{"compound": "TaNb", "space_group": "No. 65", "method": "N12-SX", "calculated bandgap [eV]": 0.0}